DFT results

1. tetragonal ZrAl<sub>3</sub> (103) (space group I4/mmm), outer planes as cut: Al/Al/Al/Zr at depths of 0.0/0.4/0.8/1.2 Å, axes: 4.0 × 4.0 × 17.3 Å: rev-vdW-DF2 (remark: not checked against measurements) work function 4.40 eV [expt.: ZrAl3 (phase not stated): work function = 3.31 eV (1400 K, approximate)]
2. tetragonal NbAl<sub>3</sub> (110) (space group I4/mmm), D022 structure, 16.3 Å slab, relaxed in the 1×1 cell, cut between atomic planes 1.35 Å apart, with Al outermost on one side and Nb and Al on the other: DFT-r2SCAN (remark: r2SCAN probably overstates the clean faces' magnetism) work function (on the side cut with Al outermost) 3.97 eV, work function (on the side cut with Nb and Al outermost) 4.40 eV